crystal	system	method	remark	wave number (harmonic) [cm^-1]	harmonic freq. (deuterated, H → D) [cm^-1]
α-cristobalite SiO2(101) with 4.9 single silanols per nm²	band of the O-H stretch of hydrogen-bonded OH bonded to Ge (mixed with the O-H stretch of hydrogen-bonded OH bonded to Si; the lower in wavenumber of 2 such; one mode per cell) at the reacting site before the step Ge-O-H* + Hf(NMe2)4 → Ge-O-Hf(NMe2)3* + HNMe2 (earlier: GeCl4 binds at O-H and loses Cl as HCl, then H2O replaces the grafted group's Cl with OH, releasing HCl (three times)), 1.6 nm² cell	r2SCAN+rVV10	such values missed their lab check in r2SCAN+rVV10	3361	2451